Calculated properties

According to DFT (r2SCAN), Al on Ga's site next to interstitial O in InGaZnO4 (P2/m) (Ga and Zn ordered in rows, charge +1, C1 but nearly Cs symmetry, atom: the defect's O, with 1 O and 2 In as neighbours) (remark: a nearby empty level may soften the modes too much) has an on-site force constant (stiffest axis, with all other atoms held) of 36.7 eV/Å², an on-site force constant (middle axis, with all other atoms held) of 6.87 eV/Å² and an on-site force constant (softest axis, with all other atoms held) of 4.63 eV/Å².
At the HSE06 on r²SCAN+rVV10 geometries level, t-ZrO2 (space group P42/nmc) co-doped with 12.5% Al and 6.25% Ti on cation sites plus 3.12% compensating V_O per O site (stress-free, one quasi-random Zr26Al4Ti2O62 cell) (remark: not checked against measurements) shows a calculated band gap (counting any defect levels) of 4.8 eV.
At the rev-vdW-DF2//r²SCAN+rVV10 level, the reaction Ru(tmm)(CO)3 → Ru(tmm)(CO)3* (between the inhibitors; Ru(tmm)(CO)3 = tricarbonyl(trimethylenemethane)ruthenium) at a full inhibitor layer of 1,2,4-triazole (bound by triazole → C2H3N3*; 3.8 per nm²), less one molecule per cell, on clean ruthenium (0001) surface (1.57 nm² cell) (remark: not checked against measurements; the inhibitors move aside, over an unknown barrier) shows a reaction energy (from the separated reactants to the adsorbed products) of -2.30 eV.
At the ωB97X-D3(BJ) level, gaseous WOCl4(PMe3)⁻ (doublet, anion of: tetrachlorooxo(trimethylphosphine)tungsten) shows a Hirshfeld charge on the W atom of 0.41 e, a Hirshfeld charge on the O atom of -0.32 e, a least positive Hirshfeld charge on one Cl atom of -0.34 e, a most positive Hirshfeld charge on one Cl atom of -0.29 e, a Hirshfeld charge on the trimethylphosphine ligand of 0.15 e and a Hirshfeld spin population on the W atom of 0.78.
At the HSE06 ΔSCF on r²SCAN+rVV10 geometries level, a Hf atom (in C6H18HfN3; bonded to 3 N, and to 2 O of the surface) of the adsorbed product of the step Hf(NMe2)4 → Hf(NMe2)3* + NMe2* on bare hexagonal La2O3(0001) (coverage 0.83 per nm²) (remark: not checked against measurements; the product may have lower forms; a little less sure, as it converged slowly; less sure for a transition metal in a compound) shows a core-level Hf 4f7/2 binding-energy shift (relative to Hf bonded to 4 N in gaseous Hf(NMe2)4) of -1.01 eV.
According to r²SCAN-D4//ωB97X-D3(BJ), the gas-phase dissociative ionization e⁻ + SnCl3(OEt) → SnCl3 + OEt⁺ (rearranged) + 2 e⁻ (remark: not checked against measurements) has a thermochemical threshold energy at 0 K of 9.24 eV.
According to HSE06 ΔSCF on r²SCAN geometries, an O atom (of a hydroxyl; neighbours Ga at 1.86 Å (which has 4 O), In at 2.31 Å (6 O), Zn at 2.39 Å (5 O); H at 0.973 Å; 0.97 Å from the defect) at interstitial H (charge +1; as a hydroxyl; nearest metals Ga at 2.4 Å, In at 2.5 Å, Zn at 2.8 Å, Ga at 2.9 Å and In at 3.4 Å) in amorphous In-Ga-Zn-O (In:Ga:Zn = 2:2:1) (remark: a learned potential made the glass; without the cell's charged background, about 0.2 eV higher per unit of positive charge) has a core-level O 1s binding-energy shift (relative to its element's mean in the defect-free film) of 1.91 eV.
At the DFT (r2SCAN) level, a Zn atom (bonded to 4 O; 2.53 Å from the defect) at an O vacancy holding two H (charge +2; as one H on metal and a hydroxyl; the missing O was bonded to 1 In and 3 Zn; nearest metals Zn at 1.9 Å, Zn at 2.0 Å, Zn at 2.4 Å, In at 2.6 Å and Ga at 3.1 Å) in amorphous In-Ga-Zn oxide (In:Ga:Zn = 1:1:4) (remark: not checked against measurements; a learned potential made the glass; without the cell's charged background, about 0.2 eV higher per unit of positive charge; with the core hole its sign may differ) shows an initial-state Zn 1s binding-energy shift (relative to its element's mean in the defect-free film) of 0.37 eV and an initial-state Zn 1s binding-energy shift (relative to the same atom without the defect) of 0.30 eV.